Simulation summary

1. amorphous InGaZnO4, H atom (neighbours In at 2.06 Å (which has 5 O), In at 2.08 Å (5 O); nearest O at 2.32 and 2.48 Å) at interstitial H (charge -1; as H on metal; nearest metals In at 2.1 Å, In at 2.1 Å, Zn at 2.7 Å, Ga at 2.7 Å and In at 2.7 Å): r²SCAN (remark: such values missed their lab check, which had only other elements; a learned potential made the glass; usually not the lowest form at this charge) quadrupole coupling C_Q of ²H 0.024 MHz, field-gradient asymmetry η 0.59
2. amorphous In-Ga-Zn-O (In:Ga:Zn = 5:1:6), H atom (neighbours Zn at 1.69 Å (which has 3 O), In at 1.95 Å (4 O); nearest O at 2.52 and 2.68 Å) at an O vacancy holding one H (charge +1; as H on metal; the missing O was bonded to 2 In and 2 Zn; nearest metals Zn at 2.2 Å, In at 2.2 Å, Zn at 2.6 Å, Zn at 2.6 Å and In at 2.7 Å): r²SCAN (remark: such values missed their lab check, which had only other elements; a learned potential made the glass) quadrupole coupling C_Q of ²H 0.040 MHz, field-gradient asymmetry η 0.74